Computed values

Task: estimate the r²SCAN result for ThCuAl (P-62m, hexagonal).
Answer: mass density 8.68 g/cm3, cohesion energy 4.84 eV atom⁻¹ and Fermi-level density of states 0.736 per eV per atom

Q: What does r²SCAN give for Li3Ni4P4 (I4/mmm, tetragonal)?
A: The mass density is 4.40 g/cm3, the energy relative to competing phases is 32 meV atom⁻¹, the cohesion energy is 4.01 eV atom⁻¹ and the Fermi-level density of states is 0.54 per eV per atom.